crystal	space group	method	result
Rh2CaGe2	I4/mmm, #139	r²SCAN	ΔHf -0.87 eV atom⁻¹
Cu2LaF8	C2, #5	r²SCAN	occupation n_2p per F atom 5.6; centroid of the occupied F 2p PDOS (EF = 0) -3.77 eV
GaMo2	I4/mmm, #139	r²SCAN	occupation n_4d per Mo atom 5.2; centroid of the occupied Mo 4d PDOS (EF = 0) -2.56 eV; occupation n_4s per Ga atom 1.0; centroid of the occupied Ga 4s PDOS (EF = 0) -7.44 eV; occupation n_4p per Ga atom 2.2; centroid of the occupied Ga 4p PDOS (EF = 0) -3.41 eV
Al4ZnHf	Cmmm, #65	r²SCAN	average Bader charge of Hf 0.86 e; average Bader charge of Zn -0.64 e; average Bader charge of Al -0.05 e
In3Pd2Mg4	C2/m, #12	r²SCAN	real part of the relative permittivity at 633 nm -13; imaginary part of the dielectric function at 633 nm 20
RbSrCdBr5	C2/c	r2SCAN+rVV10	absolute value of eQV_zz/h at the strontium nucleus 40.9 MHz; Sr NQR frequency ν_NQR (highest line) 6.81 MHz; Cd-site Vzz -3.59 ×10²¹ V/m²; quadrupole asymmetry parameter for cadmium 0.76
Fe4ScB	P6/mmm, #191	r²SCAN	worst-axis resistivity scaling figure of merit ρ0 × λ 23.0 ×10⁻¹⁶ Ω m²; current spin polarisation P 61 %
NpHO	R-3m, #166	r²SCAN	valence-band hole effective mass within the ab plane 7.0 m_0; mh* along c 3.5 m_0